Simulation summary

tin lead selenide (SnPb3Se4) (No. 12) by GFN1-xTB (tight binding) => volume 27.5 Å^3/atom
titanium niobium boride (TiNb3B4) (No. 25), substitutional sulfur impurity at the boron site (site 4 of 4), on 1 of 16 sublattice sites by r2SCAN meta-GGA => substitutional energy 0.56 eV
Mg2SiO4 (No. 164) by r2SCAN+D3(BJ) => heat of formation -3.11 eV atom⁻¹; vs experiment: Mg2SiO4 (forsterite, Pnma): formation enthalpy = -2176.9 kJ/mol, or -3.2232 eV/atom (298 K)
Zr-In-Sn compound Zr5In2Sn (No. 140), substitutional lead impurity at the indium site, on 1 of 8 sublattice sites by DFT-LDA (remark: doubtful: it includes the strain energy of another functional's geometry) => substitutional energy -0.25 eV
magnesium rhodium germanide (Mg3Rh3Ge) (No. 166) by LDA (VWN) => density of electronic states g(E) within roughly 0.4 eV on either side of the Fermi level 0.231 states/eV per atom
potassium manganese hydride (K2MnH6) (No. 225) by mTASK => conduction-band effective mass 1.09 mₑ
CuAsSe2 (No. 62) by rVV10 (remark: without LO-TO splitting) => highest Γ-point phonon frequency 226 cm-1
Mn-Cu-Al compound MnCu3Al4 (No. 123), (110)-oriented surface, 4.1 Å thin film by HISS => density of electronic states g(E) within roughly 0.2 eV on either side of the Fermi level 0.221 states/eV per atom, maximum site-projected spin moment 4.420 μB
ordered ScTe0.5S0.5 (No. 194), neutral oxygen interstitial, 32-atom host supercell by HSE06 hybrid DFT => density of electronic states g(E) within roughly 0.4 eV on either side of the Fermi level 0.322 states/eV per atom
Zr-In-Ga compound ZrIn2Ga (No. 139), (100)-oriented surface, 6.1 Å thin film by r2SCAN meta-GGA => E_surf 1.30 J/m²
AlInCu (Ima2) by WC (remark: doubtful: it includes the strain energy of another functional's geometry) => alloy formation enthalpy from the I4/mcm parent compounds Al2Cu and In2Cu 63.56 meV/atom
uranium antimonide (USb) (No. 221) by r2SCAN meta-GGA => density of electronic states g(E) within roughly 0.2 eV on either side of the Fermi level 0.498 states/eV per atom, average electron speed at the Fermi level 2.231 10⁵ m/s, spin polarisation near the Fermi level 69.32 %, maximum site-projected spin moment 2.799 μB; vs experiment: USb (NaCl type, Fm-3m): ordered moment = 2.82 μB (for U, extrapolated to 0 K, neutron diffraction)
Ta-Rh-Pd compound Ta5Rh4Pd (No. 123) by MACE-MPA-0 (machine-learned potential) => heat of formation -0.45 eV atom⁻¹
cesium mercury bismuth fluoride (CsHgBiF6) (No. 149), (11-20)-oriented surface, 9.4 Å thin film by DFT-LDA => calculated band gap Eg 3.17 eV
Ca-Au-Zn compound Ca3Au2Zn9 (No. 12), neutral native gold interstitial, 28-atom host supercell by HSEsol => density of electronic states g(E) within roughly 0.4 eV on either side of the Fermi level 0.291 states/eV per atom
HfTiCr4 (F-43m), neutral Hf-on-Ti antisite, 24-atom cell, from the pure elements by GGA-PBEsol => ΔEf 0.07 eV